HSE gives Sc$_4$HfCu (P4/mmm) (remark: doubtful: it includes the strain energy of another functional's geometry) a formation enthalpy of -0.1 eV per atom.
SCAN gives In$_2$ZrCl$_6$ (P$\bar{3}$m1) a formation enthalpy of -1.6 eV per atom.
mBEEF predicts that Ta$_3$Cr$_5$ (P4/mmm) has a formation enthalpy of 0.2 eV per atom.
r²SCAN predicts that double perovskite Ba$_2$ScTaO$_6$ (Fm$\bar{3}$m) has a formation enthalpy of -3.5 eV per atom.
r²SCAN+D3(BJ)-ATM predicts that B$_5$As$_2$P$_3$ (R3m) (remark: doubtful: it includes the strain energy of another functional's geometry) has a formation enthalpy of -0.3 eV per atom.
rev-vdW-DF2 predicts that YInS$_2$ (P6$_3$/mmc) (remark: doubtful: it includes the strain energy of another functional's geometry) has a formation enthalpy of -1.6 eV per atom.
r²SCAN-L gives Pb$_4$Mg$_2$S$_3$Se$_3$ (C2/m) (remark: doubtful: it includes the strain energy of another functional's geometry) a formation enthalpy of -0.9 eV per atom.
GGA-PBEsol gives Zr$_2$AuCu (I4/mmm) a formation enthalpy of -0.3 eV per atom.
r²SCAN predicts that PtSe (R3m) has a formation enthalpy of -0.2 eV per atom.
r²SCAN gives TiAuAl (P63/mmc) a formation enthalpy of -0.6 eV per atom.
PET-MAD-S 1.6+D3(BJ) (machine-learned potential) gives LaAlSe2 (P21/m) a formation enthalpy of -1.5 eV per atom.
LAK predicts that Hf$_2$N$_2$AtBr (C2/c) (remark: doubtful: it includes the strain energy of another functional's geometry) has a formation enthalpy of -1.8 eV per atom.
HSE predicts that OsIr7 (Fm-3m) has a formation enthalpy of 0.0 eV per atom.
PET-OMAD-S (machine-learned potential) predicts that In$_3$GaS$_4$ (Pm) has a formation enthalpy of -0.5 eV per atom.
HSE gives InGa$_3$N$_2$As$_2$ (R3m) a formation enthalpy of 0.1 eV per atom.
r²SCAN predicts that MgBe$_2$Zn$_2$S$_5$ (R3m) has a formation enthalpy of -1.2 eV per atom.